DFT results

Q: What does ωB97M-V//ωB97X-D3(BJ) give for gaseous WF3Cl (name: chlorotrifluorotungsten)?
A: The W 5d character of the excess-electron orbital in the relaxed anion is 77 %, the Cl 3p character of the excess-electron orbital in the relaxed anion is 9 %, the F 2p character of the excess-electron orbital in the relaxed anion is 7 %, the W 6s character of the excess-electron orbital in the relaxed anion is 4 % and the RMS radius of the excess-electron orbital in the relaxed anion is 1.4 Å.

Task: estimate the ωB97M-V//ωB97X-D3(BJ) result for gaseous W(tBu)F5 (name: (tert-butyl)pentafluorotungsten).
Answer: W 5d character of the excess-electron orbital in the relaxed anion 71 %, F 2p character of the excess-electron orbital in the relaxed anion 21 %, added-electron orbital character not attributable to occupied free-atom shells (geometry-optimized anion) 5 % and RMS radius of the excess-electron orbital in the relaxed anion 1.4 Å

Task: estimate the ωB97M-V//ωB97X-D3(BJ) result for gaseous WCl5(OMe2) (name: pentachloro(dimethyl ether)tungsten).
Answer: W 5d character of the excess-electron orbital in the relaxed anion 67 %, Cl 3p character of the excess-electron orbital in the relaxed anion 29 % and RMS radius of the excess-electron orbital in the relaxed anion 1.7 Å

Q: What does ωB97M-V//ωB97X-D3(BJ) give for gaseous WOS2 (name: oxodisulfidotungsten)?
A: The W 5d character of the excess-electron orbital in the relaxed anion is 69 %, the W 6s character of the excess-electron orbital in the relaxed anion is 24 % and the RMS radius of the excess-electron orbital in the relaxed anion is 1.4 Å.

Q: What does ωB97M-V//ωB97X-D3(BJ) give for gaseous WO2(NMe2)2 (name: bis(dimethylamido)dioxotungsten)?
A: The W 5d character of the excess-electron orbital in the relaxed anion is 62 %, the O 2p character of the excess-electron orbital in the relaxed anion is 12 %, the N 2p character of the excess-electron orbital in the relaxed anion is 9 %, the W 6s character of the excess-electron orbital in the relaxed anion is 6 % and the RMS radius of the excess-electron orbital in the relaxed anion is 1.7 Å.

Q: What does ωB97M-V//ωB97X-D3(BJ) give for gaseous W(SiMe3)F5 (name: pentafluoro(trimethylsilyl)tungsten)?
A: The W 5d character of the excess-electron orbital in the relaxed anion is 72 %, the F 2p character of the excess-electron orbital in the relaxed anion is 22 %, the added-electron orbital character not attributable to occupied free-atom shells (geometry-optimized anion) is 5 % and the RMS radius of the excess-electron orbital in the relaxed anion is 1.4 Å.

Q: What does ωB97M-V//ωB97X-D3(BJ) give for gaseous WO2(NEtMe)2 (name: bis(ethylmethylamido)dioxotungsten)?
A: The W 5d character of the excess-electron orbital in the relaxed anion is 62 %, the O 2p character of the excess-electron orbital in the relaxed anion is 12 %, the N 2p character of the excess-electron orbital in the relaxed anion is 11 %, the W 6s character of the excess-electron orbital in the relaxed anion is 6 % and the RMS radius of the excess-electron orbital in the relaxed anion is 1.7 Å.

Task: estimate the ωB97M-V//ωB97X-D3(BJ) result for gaseous WO2I2 (name: diiododioxotungsten).
Answer: W 5d character of the excess-electron orbital in the relaxed anion 59 %, I 5p character of the excess-electron orbital in the relaxed anion 22 %, O 2p character of the excess-electron orbital in the relaxed anion 11 %, added-electron orbital character not attributable to occupied free-atom shells (geometry-optimized anion) 5 % and RMS radius of the excess-electron orbital in the relaxed anion 1.9 Å

Q: What does ωB97M-V//ωB97X-D3(BJ) give for gaseous WMe6 (name: hexamethyltungsten)?
A: The W 5d character of the excess-electron orbital in the relaxed anion is 86 %, the H 1s character of the excess-electron orbital in the relaxed anion is 10 % and the RMS radius of the excess-electron orbital in the relaxed anion is 1.5 Å.

Q: What does ωB97M-V//ωB97X-D3(BJ) give for gaseous WPhCl5 (name: pentachloro(phenyl)tungsten)?
A: The W 5d character of the excess-electron orbital in the relaxed anion is 67 %, the Cl 3p character of the excess-electron orbital in the relaxed anion is 27 % and the RMS radius of the excess-electron orbital in the relaxed anion is 1.8 Å.

Task: estimate the ωB97M-V//ωB97X-D3(BJ) result for gaseous W(CO)(NH3) (name: ammine(carbonyl)tungsten) (remark: spin-contaminated).
Answer: W 5d character of the excess-electron orbital in the relaxed anion 46 %, C 2p character of the excess-electron orbital in the relaxed anion 30 %, O 2p character of the excess-electron orbital in the relaxed anion 20 % and RMS radius of the excess-electron orbital in the relaxed anion 1.7 Å

Task: estimate the ωB97M-V//ωB97X-D3(BJ) result for gaseous WI3 (name: tungsten triiodide).
Answer: W 5d character of the excess-electron orbital in the relaxed anion 62 %, I 5p character of the excess-electron orbital in the relaxed anion 32 % and RMS radius of the excess-electron orbital in the relaxed anion 2.1 Å